Formula; Symmetry; Theory; Remark; ΔE_mix vs. C2/m MoP2 and C2/m MoAs2 [meV/atom]
Mo2AsP3; Cm; optB88-vdW; doubtful: it includes the strain energy of another functional's geometry; 29.60